1. Ga2Si2As2TeSe (P3m1): vdW-DF3-opt2 magnetic moment per atom 0.00 μB per atom
2. CaCuO2 (Cmcm): r2SCAN+U magnetic moment per atom 0.00 μB per atom
3. Nb3Al6Ga5ZnO24 (Cm), (20-1) slab: r2SCAN meta-GGA (remark: may be polar) specific surface energy 1.34 J m⁻²
4. Mg3CuRbTe4 (Pm): HSEsol calculated E_g^dir 2.47 eV, calculated band-gap energy (incl. SOC) 2.32 eV, calculated density 3.83 g cm⁻³, energy above the lowest-energy combination of other phases 33 meV/atom
5. TaBiTeO6 (Pna21): r2SCAN meta-GGA cell volume per atom 14.3 A^3/atom
6. delafossite CuScO2 (R-3m): r2SCAN, harmonic softest optical mode frequency at the Γ point (r2SCAN, negative for an unstable mode) 138 cm-1, frequency of the top phonon branch at Γ at the r2SCAN level, ignoring LO-TO splitting 700 cm-1, lowest cell-doubling phonon frequency (r2SCAN, negative if imaginary) 44 cm-1, max. imag. phonon freq. (r2SCAN, listed as negative, 0 if none) 0 cm-1, highest r2SCAN phonon frequency 747 cm-1, phonon DOS centroid (r2SCAN) 335 cm-1
7. lithium metavanadate (P21/c): DD-RSH-CAM calculated E_g^dir − E_g (DD-RSH-CAM) 0.00 eV
8. WTaTi2 (F-43m): r2SCAN meta-GGA cell volume per atom 16.9 A^3/atom